Simulation summary

Ba4Rh2Ag [I-42d], indium dopant on a silver site (In_Ag), 1/4 substitution
functional: r2SCAN+SOC
remark: doubtful
substitution energy: 0.12 eV

TiRuPtAl [P4mm], niobium dopant on a titanium site (Nb_Ti), 1/8 substitution
functional: DFT (LDA)
remark: doubtful: it includes the strain energy of another functional's geometry
substitution energy: 1.47 eV

MgAlB4 [P6/mmm], thallium dopant on an aluminum site (Tl_Al), 1/4 substitution
functional: hybrid DFT (HSE06)
remark: doubtful: it includes the strain energy of another functional's geometry
substitution energy: 5.42 eV

TiRu3RhAl3 [P4mm], molybdenum dopant on a titanium site (Mo_Ti), 1/4 substitution
functional: DFT (PBEsol)
remark: doubtful
substitution energy: 1.95 eV

YSc2O4 [Cmcm], phosphorus dopant on an oxygen site (P_O) (next to 2 Sc and 2 Y), 1/24 substitution
functional: MACE-MPA-0 (machine-learned potential)
substitution energy: 5.31 eV

GaAl2N2P [P3m1], Mg substituting for Al (site 3 of 4), 1 in 16
functional: DFT (r2SCAN)
substitution energy: -0.19 eV

Sn3Te [P4/mmm], iodine dopant on a tellurium site (I_Te), 1/8 substitution
functional: r2SCAN+D3(BJ)
substitution energy: 0.25 eV

GaS [R-3m], iridium dopant on a sulfur site (Ir_S), 1/14 substitution
functional: r2SCAN+rVV10
substitution energy: 4.20 eV